First-principles data

* hydroxylated m-HfO₂(-111) with terminal and bridging OH coverages of 2.3 and 2.3 nm⁻², F atom (bonded to Cl, and to Hf of the surface) of intact adsorbed ClF3, coverage 0.76 × 10¹⁴ cm⁻²: r²SCAN on r²SCAN+rVV10 geometries (remark: partly dissociated, with a bond stretched by over 18%; at best metastable, as a reacted form is lower; less sure, as electrons probably drifted into a level that the hole pulls down) Q_Bader of F (final state, incl. core-hole charge) 0.05 e, adsorbate Bader electron gain in the core-hole state (overstates charge transfer) 0.40